{"compound": "CsPbBr₂Cl", "space_group": "P4/mmm", "system": "(100) plane strained biaxially by +1.6%", "method": "r2SCAN", "direction-averaged hole mass mh (harmonic mean) [m_e]": 0.203, "strain energy [meV/atom]": 3.244, "mean in-plane stress (negative in compression) [GPa]": 0.855}
{"compound": "ScCu₂InO₄", "space_group": "P312", "method": "PBEsol", "direction-averaged hole mass mh (harmonic mean) [m_e]": 2.610}
{"compound": "GeSi3O8", "space_group": "C2/m", "method": "WC", "me* [m_e]": 0.46}
{"compound": "Pb₂ZrSnO₆", "space_group": "R3m", "system": "-1.5% uniaxial deformation along [0001]", "method": "PBE", "cell parameter a [Å]": 5.909, "c-axis lattice parameter [Å]": 14.45, "mass per unit volume [g/cm³]": 8.213, "average distance from each atom to its closest neighbor [Å]": 2.138, "shortest Sn–X distance (X in the first shell) [Å]": 2.051, "longest Sn–neighbour distance in the first coordination sphere [Å]": 2.125}